Calculated properties

4H-SiC [P6$_{3}$mc], Pt-for-Si substitution, 4H polytype, charge +1, spin 1/2, on the hexagonal site of Si, about Cs symmetry, nucleus: Pt with 4 C at 2.01 to 2.07 Å, part of the defect and with the most spin by DD-PBE0 on HSE06 geometries (remark: transition-metal guests' couplings missed their lab check; the orbital term is left out, and may be large) -> b(¹⁹⁵Pt) (A$_{∥}$ = a$_{iso}$ + 2b) 328 MHz
N diffusion along the coincidence interface of Ru(0001) with Ti(0001), matched at 16:13 surface cells, rotated by 13.9°, Ti strained by 2.2% and 2.2% by RPBE (remark: the same calculation in r2SCAN missed its lab check; an idealized interface; the defect probably lies lower away from the interface) -> solute segregation energy from the preferred site in bulk ruthenium (negative for binding) -3.58 eV
surface reaction HCOOH_ads → HCOO_ads + H_ads on Mo(110) with 10.7 × 10¹⁴ cm⁻² of preadsorbed CO, surface cell area 1.12 nm² by harmonic transition-state theory on optB88-vdW//rev-vdW-DF2 (remark: the same calculation in rev-vdW-DF2 missed its lab check on clean surfaces' barriers; any barrier to entering the layer is left out) -> log10 of the reactive sticking coefficient at 300 °C, neglecting site blocking by the layer -5.0
lone Ru adatom at a square-microfaceted A step on Os(0001) by RPBE (remark: the same calculation in r2SCAN+rVV10 missed its lab check on barriers) -> migration barrier on the upper terrace, by hopping 0.683 eV, edge-diffusion activation barrier at the lower step edge (hop mechanism) 1.323 eV, step-descent barrier by hopping, from the upper step edge 0.827 eV, Schwoebel barrier for hopping over the step edge (descent saddle less terrace saddle) -0.086 eV, step-down diffusion barrier via atomic exchange, relative to the upper-edge site 1.153 eV, E$_{ES}$ (exchange), descent saddle relative to terrace saddle 0.240 eV
reaction of Al(CH$_{3}$)$_{3}$ with HBr to form Al(CH$_{3}$)$_{2}$Br and CH$_{4}$ in the gas phase by CCSD(T)//ωB97X-D3(BJ) (remark: the same calculation in ωB97M-V missed its lab check on activation energies; its basis overbinds saddles with such heavy atoms, so the barrier is probably too low) -> activation enthalpy ΔH‡ at 298 K for the singlet pathway from isolated reactants -0.8 kJ/mol
GaN, complex of a F interstitial defect and a Mn-for-Ga substitution, charge +1, spin 1, about Cs symmetry, nucleus: Ga with 4 N at 1.92 to 1.97 Å, 3.22 Å from the atom with the most spin, mean of 2 alike by DD-PBE0 on HSE06 geometries (remark: may be spin-contaminated) -> nuclear quadrupole coupling constant (NQCC) of gallium-69 16.5 MHz, atomic spin population (Voronoi partitioning) 0.005 electrons
α-cristobalite SiO2(101) with 4.9 single silanols per nm², reaction Mg-O-H* + ZrCl4 → Mg-O-ZrCl3* + HCl (next cycle's ligand exchange; following O-H* + MgCp2 → O-Mg(C5H5)* + CpH and then O-Mg(C5H5)* + H2O → O-Mg(OH)* + CpH; the grafted Mg is bonded to two O and one OH of the surface), 1.63 nm² cell by RPBE//r²SCAN+rVV10 (remark: not checked against measurements; includes a rearrangement of the surface; other bonds change too; the reference surface relaxed to a lower form; the starting fragment isn't quite the equation's; the surface rearranged as it relaxed) -> E(pre-reaction complex) − E(surface) − E(gas-phase reactant) -0.58 eV
cubic CoSi [P2$_{1}$3], free-standing [111] nanowire (d = 1.32 nm), 98 atoms/cell, cell formula Co$_{49}$Si$_{49}$ by PBEsol on rescaled r²SCAN geometries (remark: not checked against measurements) -> energy per atom relative to the bulk crystal at 0 K 0.567 eV atom⁻¹, effective surface energy γ$_{eff}$ at 0 K (excess energy per nominal area) 2.84 J/m²
H-passivated Si(100)-2×1 surface made up of H–Si–Si–H dimers, band of the antisymmetric B-H stretch of BH2 bonded to B (one mode per cell) at the reacting site after the step Si-H* + B2H6 → Si-B2H5* + H2, cell area 1.2 nm² by rev-vdW-DF2 (remark: not checked against measurements; the product may have lower forms) -> out-of-plane IR intensity per cell 44 km/mol
the reaction Cu(P(CH3)3)(acac)* → Cu(P(CH3)3)* + acac* on Al/Cu-terminated θ-CuAl2(101), acac: acetylacetonate by RPBE//rev-vdW-DF2 (remark: this method puts whole depositions too far uphill) -> reaction energy E$_{rxn}$, non-interacting separate adsorbates -1.22 eV
amorphous In-Zn-O with In:Zn = 2:1, O atom (bonded to 2 In and 2 Zn; 3.90 Å from the defect) at an O vacancy holding one H (charge -1; as H on metal; the missing O was bonded to 3 In; nearest metals In at 1.9 Å, In at 2.0 Å, In at 2.7 Å, Zn at 3.0 Å and Zn at 3.1 Å) by HSE06 on r²SCAN geometries (remark: such values missed their lab check; a learned potential made the glass; it may ionize in a larger cell; metals trap two of the electrons, and in HSE06 such forms are almost never as stable as charge +1) -> oxygen-17 quadrupolar coupling C_Q 2.02 MHz
amorphous In-Zn oxide (In:Zn = 1:5), Zn atom (bonded to 4 O at 1.95 to 2.00 Å), defect-free, quenched sample 5 by HSE06 on r²SCAN geometries (remark: such values missed their lab check; a learned potential made the glass) -> ⁶⁷Zn C_Q 15.4 MHz
fluorinated α-Al$_{2}$O$_{3}$(0001) (5.1 nm⁻² terminal F, 5.1 nm⁻² bridging F) with adsorbed O$_{2}$, undissociated, 0.73 molecules/nm² by r²SCAN+rVV10 -> energy cost of deforming the surface to its adsorbed geometry 0.02 eV, deformation energy of the adsorbate 0.00 eV, adsorbate-surface interaction energy E$_{int}$ at the adsorbed geometry -0.22 eV, non-local dispersion part of the adsorption energy -0.11 eV, zero-point energy change upon adsorption (ΔZPE) 0.03 eV, highest normal-mode wavenumber of the adsorbate in the harmonic approximation 1633 cm-1
interstitial hydrogen near the Si$_{2}$N$_{2}$O/Si(001) heterointerface, Δz = 0.5 Å into Si from interface 1, 1 Si bonded in the +1 state, 1 Si in the -1 state by HSE06 (remark: one site in one model; this method missed its lab check) -> one third of the trace of the 29Si hyperfine tensor A, atom with the most spin, charge state 0 -305.8 MHz
the reaction AlH3(N(CH3)3)* → AlH3* + N(CH3)3* on Al-terminated Al3Ta(110) precovered with 15.1 F per nm², 1.4 nm² cell by harmonic transition-state theory on rev-vdW-DF2 (remark: this method missed its lab check on clean surfaces' barriers; the surface itself rearranges; the layer rearranges into a lower form than its reference; an adsorbed state may be short-lived; the layer has a lower arrangement that the search missed; counts from the reactant's rearranged layer; the top may be too high, as its layer is in a higher form than the reactant's; the search may have missed a lower arrangement of the layer; may include a further rebuilding of the surface; only an estimate, as no saddle converged; may be too fast, as any rise to the separated fragments isn't counted) -> log10 of the forward rate constant in s⁻¹ at 200 °C 7.6, log10 of the forward rate constant in s⁻¹ at 300 °C 8.8, log10 of the forward rate constant in s⁻¹ at 400 °C 9.6
Ir(111) with a quarter monolayer of O adsorbed at fcc hollows in a (2×2) pattern, Cl atom (bonded to Si) of intact adsorbed SiCl2, at a coverage of 0.98/nm² by PBEsol ΔSCF on r²SCAN+rVV10 geometries (remark: not checked against measurements; a bond of the surface opens) -> Cl 2p3/2 binding energy shift relative to Cl bonded to Si in gas-phase SiCl$_{2}$ (work function of the adsorbate-free surface added) -1.61 eV